Crystal & Symmetry & System & Theory & Cleavage energy [J/m^2] \\
\hline
4H-cadmium iodide & - & two-dimensional structure, 2 layers thick & SevenNet-0+D3(BJ) (machine-learned potential) & 0.22 \\
graphite (carbon) & P6$_3$/mmc, No. 194 & two-dimensional structure, 4 layers thick & LDA & 0.15 \\
1T-hafnium disulfide & P$\bar{3}$m1, No. 164 & two-dimensional structure, 2 layers thick & PBE+D3(BJ) & 0.41 \\
SSeW & R3m, No. 160 & two-dimensional structure, 1L & PBE+D3(BJ) & 0.59 \\
HSi$_3$ & P$\bar{3}$m1, No. 164 & two-dimensional structure, 2 layers thick & LDA & 0.19 \\
SSeSn & P3m1, No. 156 & two-dimensional structure, 4 layers thick & PBE+D3 & 0.33 \\
GST124 & R3m, No. 160 & two-dimensional structure, 1L & optB88-vdW & 0.41 \\
titanium disulfide & P6$_3$/mmc, No. 194 & two-dimensional structure, 2 layers thick & PBE+D3(BJ) & 0.50 \\
indium monosulfide & C2/m, No. 12 & two-dimensional structure, 5 layers thick & PET-OMat-S+D3(BJ) (machine-learned potential) & 0.62 \\
BiS$_3$Sb & P2$_1$/m, No. 11 & two-dimensional structure, 2 layers thick & PBE+D3(BJ) & 0.33 \\
TiOBr & Pmmn & sheet, 1 layer & r²SCAN+D3(BJ) & 0.27 \\
SeTeTi & R3m, No. 160 & two-dimensional structure, 1L & PBE+D3(BJ) & 0.49 \\
NbSe$_4$Y & P2/m, No. 10 & two-dimensional structure, 1L & PBE+D3(BJ) & 0.49 \\
rhombohedral molybdenum disulfide & - & two-dimensional structure, 2 layers thick & PBE+D3(BJ) & 0.55 \\
Mo$_3$SSe$_7$W & Cm, No. 8 & two-dimensional structure, 1L & PBE+D3(BJ) & 0.56 \\
yttrium chloride & C2/m, No. 12 & two-dimensional structure, 2 layers thick & PBE+D3(BJ) & 0.16 \\